RPBE ΔSCF on r²SCAN+rVV10 geometries gives a surface Ta atom (bonded to 5 N, and to O and N of the adsorbate; 0.2 Å below the adsorbate-free surface's top heavy atom) beside intact adsorbed N2O on bare cubic TaN(100), distorted (coverage 0.65 per nm²) (remark: its lab check passed, but had no case like this; the thin slab distorts; the surface is metastable, as it has a lower form; the slab is probably too thin, so it may be 0.4 eV off; at best metastable, as a reacted form is lower) a binding energy offset of the tantalum 4f7/2 photoemission peak from the substrate's own peak of 0.56 eV.